Computed values

## Ca₂YPt [#38]
r2SCAN results
ρλ figure of merit along the worst transport axis: 35.8 ×10⁻¹⁶ Ω m²

## Y₂Co₃Ga [#194]
r2SCAN results
B_0: 101 GPa

## KYO₂ [#194]
r2SCAN results
hull distance: 0.0 meV/atom
E_coh: 5.67 eV atom⁻¹
density: 4.15 g cm⁻³

## Sn₃GeO₅ [#4]
r²SCAN shifted to the HSE06 gap results
RI (long-wavelength limit): 2.31
electronic contribution to the dielectric constant: 5.33
real refractive index (589 nm): 2.49
optical anisotropy Δn in the long-wavelength limit: 0.046
birefringence at 589 nm: 0.073
direct absorption onset at α = 1 μm⁻¹: 2.84 eV

## BaCuPd₂F₈ [#2]
r2SCAN results
stiffness matrix element C45: 0.9 GPa
stiffness matrix element C46: -6.4 GPa
stiffness matrix element C56: -3.7 GPa

## L12 Pd3Sn [Pm-3m]
r2SCAN results
orbital-resolved DOS at E_F for Pd 4d (eV⁻¹ per Pd atom): 0.21
orbital-resolved DOS at E_F for Sn 5s (eV⁻¹ per Sn atom): 0.055
orbital-resolved DOS at E_F for Sn 5p (eV⁻¹ per Sn atom): 0.074

## La2PdIn8 [P4/mmm]
r2SCAN results
B_0: 61 GPa

## ZrSe₂S [#11]
r²SCAN+rVV10 results
electron effective mass m*: 0.44 m_0

## silver bismuth sulfide [#166]
r²SCAN + spin-orbit coupling results
magnitude of the valence-band spin splitting: 0.00 meV
linear spin-splitting coefficient for holes: 0.00 eV Å
CB spin splitting: 0.00 meV
spin-splitting strength α in the conduction band: 0.00 eV Å

## Zr3Si [Pnma]
r2SCAN results
interband part of Im ε(ω) at a photon energy of 0.5 eV: 64
interband part of Im ε(ω) at a photon energy of 0.75 eV: 46
interband part of Im ε(ω) at a photon energy of 1 eV: 37
interband part of Im ε(ω) at a photon energy of 1.25 eV: 28
interband part of Im ε(ω) at a photon energy of 1.5 eV: 27
interband part of Im ε(ω) at a photon energy of 2 eV: 21

## CeGdS₂ [#166]
r2SCAN results
volume per atom: 23.1 Å³ per atom

## Ca₂ScGaTe₅ [#36]
r2SCAN results
r2SCAN band gap before spin-orbit correction: 0.97 eV

## KCdIn₆ [#123]
r2SCAN results
real part of the dielectric function at 633 nm: -7.3
imaginary relative permittivity (2nk) at 633 nm: 18

## La₃Pt₁₃B₂ [#191]
r2SCAN results
bare intraband plasma frequency ħω_p: 3.21 eV
minimum principal-axis bare plasma energy ħω_p,min: 2.77 eV
ħω of the lowest plasmon: 12.11 eV
plasmonic quality factor −ε_1/ε_2 at 633 nm: 0.15
α_s (opaque sample): 38 %
visible transmittance T_vis at a film thickness of 10 nm: 21 %

## YbZr2F11 [Ibam]
r2SCAN results
zirconium electric field gradient (V_zz): -6.56 ×10²¹ V/m²
asymmetry parameter of the electric field gradient at Zr: 0.58
Zr NQCC (absolute value): 27.9 MHz
highest-frequency Zr NQR line: 7.92 MHz

## C₅H₆Br₂N₂O₂ [#62]
r²SCAN+rVV10 results
conduction-band density-of-states effective mass: 8.4 m_0
effective conduction band density of states (300 K): 6.1e+20 cm⁻³
spacing of the two lowest CBs: 0.00 eV
hole effective mass: 2.4 m_0
m_dh*: 2.6 m_0
effective density of states for holes at T = 300 K: 1e+20 cm⁻³

## BaSeS2 [C2/c]
r²SCAN+rVV10 results
conduction-band density-of-states effective mass: 0.50 m_0
effective conduction band density of states (300 K): 9e+18 cm⁻³
spacing of the two lowest CBs: 1.25 eV
hole effective mass: 0.95 m_0
m_dh*: 1.5 m_0
effective density of states for holes at T = 300 K: 4.8e+19 cm⁻³

## Ho₃Pt [#62]
r2SCAN results
ρλ figure of merit along the worst transport axis: 34.8 ×10⁻¹⁶ Ω m²
spin polarization P of the electric current: 0.0 %

## SrNi₂Sn₂ [#70]
r2SCAN results
Ni 3d electron count per atom (filled states): 9.0
centre of gravity of the occupied Ni 3d states with respect to the Fermi energy: -1.75 eV
Sn 5s electron count per atom (filled states): 1.6
centre of gravity of the occupied Sn 5s states with respect to the Fermi energy: -7.63 eV
Sn 5p electron count per atom (filled states): 3.2
centre of gravity of the occupied Sn 5p states with respect to the Fermi energy: -2.80 eV

## Y₂NiIr [#225]
r2SCAN results
shortest Y–Ir distance: 2.94 angstrom
shortest Y–Ni distance: 2.94 angstrom

## bismuth telluroiodide [#186]
HSE06 results
calculated smallest direct gap: 1.74 eV
calculated E_g (with SOC): 0.43 eV
calculated minimum direct band gap with spin-orbit coupling: 0.45 eV
experiment: BiTeI (P-3m1): band gap = 0.38 eV; BiTeI (P3m1): optical gap = 0.39 eV (295 K, absorption)

## NaLiUF₆ [#102]
r²SCAN+U results
hull distance: 78 meV/atom
density: 4.97 g cm⁻³

## Pd₅CuSb [#123]
r2SCAN results
E_f: -0.23 eV atom⁻¹

## Cu₅Al [#65]
r2SCAN results
volume per atom: 11.9 Å³ per atom

## Sc₆CoP₂ [#189]
r2SCAN results
shear modulus of elasticity: 51.1 GPa
elastic modulus (E): 129 GPa
Poisson's ratio σ: 0.26
density: 3.83 g cm⁻³
bulk modulus: 90.5 GPa
A^U: 0.25

## C₁₂H₁₀N₁₀Zn [#2]
r²SCAN+rVV10 shifted to the HSE06 gap results
RI (long-wavelength limit): 1.82
electronic contribution to the dielectric constant: 3.32
real refractive index (589 nm): 1.87
optical anisotropy Δn in the long-wavelength limit: 0.395
birefringence at 589 nm: 0.435
Abbe's number: 23

## Pd₆Au₂Si [#38]
r2SCAN results
⟨V_Bader⟩(Pd): 15.7 Å^3
⟨V_Bader⟩(Au): 18.1 Å^3
⟨V_Bader⟩(Si): 8.6 Å^3

## YZnTe₂ [#38]
r²SCAN+rVV10 results
⟨V_Bader⟩(Y): 16.2 Å^3
⟨V_Bader⟩(Zn): 17.2 Å^3
⟨V_Bader⟩(Te): 35.4 Å^3

## MnCo₂Zn₂ [#166]
r2SCAN results
interband part of Im ε(ω) at a photon energy of 3 eV: 13
interband part of Im ε(ω) at a photon energy of 5 eV: 6.8

## YPd₃Au₄ [#71]
r2SCAN results
colour parameter L*: 77
redness (a*): -1
b*: -1
chroma in the CIE L*a*b* colour space: 1

## Cu₆AuZn₁₂ [#148]
r2SCAN results
plasma energy: 8.29 eV
root-mean-square Fermi velocity: 12.3 ×10⁵ m/s
ρ_0λ product: 9.09 ×10⁻¹⁶ Ω m²
smallest principal plasma frequency: 8.12 eV
maximum Drude plasma frequency: 8.63 eV
electrical resistivity times electron mean free path (ρ·λ) for transport along the best axis: 8.48 ×10⁻¹⁶ Ω m²

## Ca2NiC4 [Ibam]
r²SCAN + spin-orbit coupling results
electronic band gap at the r2SCAN+SOC level: 0.10 eV